{"formula": "reconstructed OH-terminated amorphous SiO2 surface after OH-to-Cl exchange at 0.7 nm⁻²", "case": "recoil ejection of Cl from the surface, Cl bonded to 1 surface Si atom and 0.81 Å lower than the highest atom, initial velocity along the outward normal, 1.45 nm² supercell, T = 0 K", "xc": "HSE06 on r2SCAN geometries", "remark": "not checked against measurements; a learned potential made the glass", "rigid dissociation energy for loss of neutral Cl (no atoms relaxed) [eV]": 5.02}
{"formula": "monolayer of MoS2 with S replaced by Cl at 8.6 per nm²", "case": "recoil ejection of MoCl from the surface, outward-normal kick to the whole MoCl group incl. shared ligands, 3 Mo-S, 2 Mo-Cl and 2 Cl-Mo bonds to the surface, Mo 1.97 Å below the highest atom, 1.40 nm² cell, 0 K", "xc": "RPBE on r2SCAN geometries", "remark": "not checked against measurements", "frozen-geometry removal energy E_rem of neutral MoCl [eV]": 7.80}
{"formula": "surface obtained by adding 1.3 S atoms per nm² to bare Mo(100)", "case": "recoil ejection of S from the surface, outermost surface S, 5-fold coordinated to Mo, kicked straight out along the normal, lateral cell area 0.79 nm², 0 K", "xc": "PBEsol on r2SCAN geometries", "remark": "the same calculation in r2SCAN missed its lab check on differences between elements' cohesive energies", "rigid dissociation energy for loss of neutral S (no atoms relaxed) [eV]": 7.39}